Crystal, System, Functional, net spin within the atom's Voronoi cell [electrons]
diamond cubic Si, "substitutional Cu atom (Cu_Si), charge -2, spin 1/2, about Cs symmetry, nucleus: Si with 4 Si at 2.34 to 2.36 Å, 5.81 Å from the atom with the most spin", PBEsol on HSE06 geometries, 0.014